DFT results

Q: What does r2SCAN+D3(BJ) give for a 2D form of Bi2SeTe2?
A: The formation energy per atom is -0.24 eV per atom.

Task: estimate the PET-OMat-S+D3(BJ) (machine-learned potential) result for a sheet of InS (two layers, parallel, S over S).
Answer: interlayer binding energy E_b of the two sheets 0.174 J/m²

Q: What does r²SCAN give for orthorhombic As2Ga3In3P2Sb2 in Pmm2 (1 + 1 superlattice)?
A: The formation energy per atom is -0.30 eV per atom.

Task: estimate the PET-MAD-S 1.6 (machine-learned potential) result for trigonal CGeNbSn in P3m1 (remark: doubtful: it relaxed to a cell whose proportions differ from the given one's by over 8%).
Answer: formation energy per atom 0.60 eV per atom

Q: What does LDA give for orthorhombic O4SnTi in Cmmm (3 + 3 superlattice)?
A: The volume is 10.9 A^3/atom.

Q: What does r²SCAN give for orthorhombic ordered Ta0.5Nb0.5WCN in Pmm2 (1 + 1 superlattice)?
A: The electronic DOS in a window of about ±0.4 eV centered on the Fermi energy is 0.117 states/eV per atom.

Q: What does rev-vdW-DF2 give for a 2D form of ordered In0.5Ga0.5S?
A: The formation energy per atom is -0.59 eV per atom.

Q: What does GGA-PBEsol give for tetragonal ordered Sn0.25Si0.5Ge0.25O2 in P-4m2 (1 + 1 superlattice)?
A: The density is 2.527 g/cm3, the mean nearest-neighbour distance is 1.646 angstrom, the a-axis lattice constant is 5.559 angstrom, the unit-cell parameter c is 7.985 angstrom, the mean separation ⟨d⟩ between germanium and its 4 closest neighbors is 1.725 angstrom and the mean separation ⟨d⟩ between tin and its 4 closest neighbors is 1.898 angstrom.

Task: estimate the PET-OMat-S (machine-learned potential) result for Ni2PAs in P-6m2.
Answer: volume 13.4 A^3/atom

Q: What does GGA-PBEsol give for monoclinic CoFePSSb2 in Pm (2 + 2 superlattice)?
A: The magnetization M is 0.11 Bohr magnetons per atom.

Q: What does PET-OMAD-S (machine-learned potential) give for Au3CuSn2Sb2 in P2/m (1 + 1 superlattice)?
A: The formation energy per atom is -0.10 eV per atom.

Q: What does GGA-PBEsol give for tetragonal CoGePtSi in P4mm (remark: doubtful)?
A: The electronic DOS in a window of about ±0.4 eV centered on the Fermi energy is 0.529 states/eV per atom.

Q: What does PBE+D3(BJ) give for a 2D form of ordered In0.5Ga0.5S0.5Se0.5 (two layers, parallel, Se over In)?
A: The interlayer binding energy E_b of the two sheets is 0.292 J/m².

Task: estimate the LDA result for tetragonal AgAlCuPt in P4/mmm (2 + 2 superlattice).
Answer: volume 13.9 A^3/atom

Q: What does PET-OMat-S (machine-learned potential) give for ZrSnSe2S2 in Cmm2 (4 + 4 superlattice)?
A: The formation energy per atom is -0.75 eV per atom.

Task: estimate the GGA-PBE result for orthorhombic CoCu2Sn in Cmcm (remark: doubtful).
Answer: magnetization M 0.09 Bohr magnetons per atom

Task: estimate the SCAN result for orthorhombic ordered Al0.5In0.5GaNAs in Pmm2 (2 + 2 superlattice) (remark: doubtful: it includes the strain energy of another functional's geometry).
Answer: formation energy per atom -0.24 eV per atom

Q: What does WC give for orthorhombic GeMoSi in Cmmm (remark: doubtful: it includes the strain energy of another functional's geometry)?
A: The formation energy per atom is -0.37 eV per atom.

Q: What does GGA-PBEsol give for hexagonal Ag2CoMnO4 in P-6m2 (2 + 2 superlattice) (remark: doubtful)?
A: The calculated E_g is 0.00 eV.

Q: What does PET-OMat-S (machine-learned potential) give for tetragonal Co3Ni3Ru2 in P-4m2?
A: The c44 is 135.3 GPa and the maximum phonon frequency at Γ (simulation cell) is 235.7 cm⁻¹.

Task: estimate the GGA-PBE result for monoclinic CuFe2Ni4Pt in P2/m (1 + 1 superlattice).
Answer: electronic DOS in a window of about ±0.4 eV centered on the Fermi energy 1.078 states/eV per atom, degree of spin polarisation around E_F -61.73 % and largest on-site spin moment 2.827 μ_B

Task: estimate the HSE06@PBE result for a 2D form of SeTeW (two layers, turned 180°, Te over Se).
Answer: calculated E_g 1.32 eV

Task: estimate the AM05 result for rhombohedral ordered LiTa0.5Nb0.5O3 in R3 (1 + 1 superlattice).
Answer: calculated E_g 3.40 eV

Q: What does PBE+D3(BJ) give for a 2D form of BiBrInP (two layers, turned 180°, Bi over Br)?
A: The interlayer binding energy E_b of the two sheets is 0.297 J/m².